Within r2SCAN, from the Fermi surface, Au1 Si1 Y1 [P63/mmc, no. 194] is found to have a mean plasma frequency of 3.58 eV.

Within r2SCAN, from the Fermi surface, Ta6NbGe [Pmm2] is found to have a mean plasma frequency of 2.91 eV.

Re1 Te2 W1 [Cm, no. 8] was studied in r2SCAN+rVV10, from the Fermi surface, where its mean plasma frequency equals 1.74 eV.

B2 ScIr was studied in r2SCAN, from the Fermi surface, where its mean plasma frequency equals 3.65 eV.

Within r2SCAN, from the Fermi surface, Al1 Li2 Zn1 [F-43m, no. 216] is found to have a mean plasma frequency of 7.26 eV.

Ag2 Ba1 Bi2 [P4/nmm, no. 129] was studied in r2SCAN, from the Fermi surface, where its mean plasma frequency equals 3.94 eV.

B2 C1 Pr1 Pt2 [I4/mmm, no. 139] was studied in r2SCAN+rVV10, from the Fermi surface, where its mean plasma frequency equals 5.12 eV.

Pt4 Th3 [R-3, no. 148] was studied in r2SCAN, from the Fermi surface, where its mean plasma frequency equals 2.76 eV.